Simulation summary

r2SCAN+D3(BJ) predicts that sulfur(VI) oxide (SO3) (space group #14) (-2% [001] uniaxial strain) has a mean electron effective mass of 0.79 m_e.
DFT-PBEsol gives WPt6Ti5 (space group #65) a calculated band gap of 0.00 eV.
DFT-PBEsol predicts that Li2InScSSe3 (space group P1) has a formation energy of -1.14 eV/atom.
DD-r2SCANH gives MgAlInHfO6 (space group R3) a calculated smallest direct gap of 6.559 eV.
DFT-r2SCAN gives Sr2Ni3 (space group #164) a bulk modulus of 41 GPa.
GW (G₀W₀@PBE) gives LiTaSe2 (space group #194) (using the LiTaS2 cell parameters) a calculated band gap of 1.00 eV.
DFT-PBEsol predicts that orthorhombic copper zinc silicon selenide (1 GPa) has a median energy of the optical transitions of 4.316 eV.
r2SCAN+D3(BJ) predicts that monoclinic benzene (C6H6) (1 GPa) has a lowest optical phonon at the zone centre (negative if imaginary) of 49.63 cm⁻¹.